DFT results

[HISS] zinc-blende mercury telluride, P = 4 GPa: computed energy gap = 0.49 eV [lab value: HgTe (zincblende, F-43m) at ambient pressure: band gap 0.0 eV (298 K, zero-gap, direct)]
[HISS] cubic hafnium(IV) nitride, uniaxially strained by -3% along [110]: computed energy gap = 2.37 eV [lab value: unstrained Hf3N4 (cubic (c-Hf3N4), I-43d): band gap 1.8 eV]